Computed values

Compound; Space group; System; Functional; Remark; Site energy at 0.3 Å from the fault center toward the cation face (cubic stacking) [eV]; E_site (cubic stacking, 2.2 Å from the fault midplane toward the anion face) [eV]
hexagonal C1 Si1; P63mc, No. 186; Bi_Si at the (4,1) SF on (0001), 4H polytype, Zhdanov numbers counted towards the Si face, charge +1, relative to its hexagonal site in the bulk on the polar fault's lower-energy side; HSE06 on r2SCAN geometries (VASP); "not checked against measurements; uncertain by about 0.005 eV from the potential step across the fault"; 0.141; 0.064